At the PBEsol+SOC level, the Pr₂Fe₂O₃Se₂(100) surface in I4/mmm, tetragonal (thickness t = 3.9 Å) (remark: doubtful: differences from other cells or methods may come from unequal k-meshes, smearings or other settings) shows a DOS near EF (about ±0.2 eV) of 1.677 states/eV per atom and a maximum absolute local orbital moment of 1.538 μ_B.
At the r2SCAN-L level, ZrPd₂Au in I4/mmm, tetragonal shows a DOS near EF (about ±0.2 eV) of 0.342 states/eV per atom and an avg. Fermi velocity vF of 5.736 10⁵ m/s.
According to r2SCAN+rVV10, Bi₃Se₄ in R3̄m, rhombohedral has a DOS near EF (about ±0.2 eV) of 0.379 states/eV per atom.
At the r2SCAN level, ZrCoZn in P6̄2m, hexagonal shows a DOS near EF (about ±0.2 eV) of 0.904 states/eV per atom.
At the r2SCAN+rVV10 level, the V₆Mo₂Mn(010) surface in C2/m, monoclinic (thickness t = 4.3 Å) shows a DOS near EF (about ±0.2 eV) of 1.504 states/eV per atom.
According to r2SCAN, AuGa in Pnma has a DOS near EF (about ±0.2 eV) of 0.219 states/eV per atom.
At the PBEsol level, a (100)-oriented film of PdAu₂Sn₆ (~10 Å thick, indexed on the ordered crystal's axes, outermost Sn replaced by Ge) (remark: doubtful) shows a DOS near EF (about ±0.2 eV) of 0.566 states/eV per atom.
According to optB88-vdW, the (110) surface of ScZrRuIr in F-43m (4.5 Å film) has a DOS near EF (about ±0.2 eV) of 0.474 states/eV per atom.
At the PBEsol level, the Ba₄Ag₂N(010) surface in P2₁/m, monoclinic (thickness t = 11.5 Å) (remark: doubtful: the cells may differ in a second way, such as a distortion that only some of them made, so their differences needn't come from the stated change) shows a DOS near EF (about ±0.2 eV) of 0.869 states/eV per atom.
According to r2SCAN+SOC, the Hf₂IrSi₂(100) surface in Immm, orthorhombic (thickness t = 5.6 Å) has a DOS near EF (about ±0.2 eV) of 0.617 states/eV per atom.
At the PBEsol level, the (10-10) surface of MnAl5 in P6322 (12.4 Å film) (remark: doubtful) shows a DOS near EF (about ±0.2 eV) of 0.557 states/eV per atom.
According to HISS, the Y₂ScGe₂(100) surface in P4/mbm, tetragonal (thickness t = 10.9 Å) has a DOS near EF (about ±0.2 eV) of 0.617 states/eV per atom.